First-principles data

MACE-MPA-0 (machine-learned potential) gives trigonal ReNbSe$_{2}$Te$_{2}$ in P3m1 (remark: doubtful: it includes the strain energy of another functional's geometry) a ΔE$_{f}$ of -0.3 eV per atom.